Q: What does RPBE give for a Si dangling bond back-bonded to two O atoms and one Si atom near the SiO₂/Si₀.₇₅Ge₀.₂₅(110) interface (Si₀.₇₅Ge₀.₂₅ strained to Si) (1.4 Å into the amorphous SiO2 from interface 1, total charge 0, reaction: Si-H + H′2 → Si-H′ + HH′) (remark: one path at one site in one model; the same calculation in HSE06 missed its lab check)?
A: The initial-state energy relative to the isolated neutral passivated site and gas-phase H₂ is 0.87 eV, the energy of the activated complex (ref. charge-neutral passivated site alone and free H₂) is 2.68 eV and the E_final − [E(isolated neutral passivated site) + E(H₂, gas)] is 0.28 eV.

Task: estimate the RPBE result for an N dangling bond (backed by two Ga and one Al) near the interface of Al2O3 on Al0.25Ga0.75N(0001) (1.1 Å into the Al0.25Ga0.75N from interface 2, the N face, (000-1), of Al0.25Ga0.75N against Al2O3, total charge 0, reaction: N-H + H′2 → N-H′ + HH′) (remark: one path at one site in one model; not checked against measurements).
Answer: initial-state energy relative to the isolated neutral passivated site and gas-phase H₂ 1.92 eV, energy of the activated complex (ref. charge-neutral passivated site alone and free H₂) 4.34 eV and E_final − [E(isolated neutral passivated site) + E(H₂, gas)] 1.92 eV

Task: estimate the HISS result for a threefold-coordinated N with a dangling bond (bonded to three Ga) near Si₃N₄/GaN interfaces on polar GaN faces (0.8 Å into the GaN from interface 2, the N face, (000-1), of GaN against Si3N4, total charge 0, reaction: N-H + H′2 → N-H′ + HH′) (remark: one path at one site in one model; not checked against measurements).
Answer: initial-state energy relative to the isolated neutral passivated site and gas-phase H₂ 0.14 eV and E_final − [E(isolated neutral passivated site) + E(H₂, gas)] 0.14 eV

Task: estimate the r2SCAN result for a near-interface Si dangling bond with three Si back-bonds at Si₂N₂O/Si(001) (1.0 Å into the Si from interface 2, total charge 0, reaction: Si-H + H′2 → Si-H′ + HH′) (remark: one path at one site in one model; the same calculation in HSE06 missed its lab check).
Answer: initial-state energy relative to the isolated neutral passivated site and gas-phase H₂ 0.80 eV, energy of the activated complex (ref. charge-neutral passivated site alone and free H₂) 2.66 eV and E_final − [E(isolated neutral passivated site) + E(H₂, gas)] 0.80 eV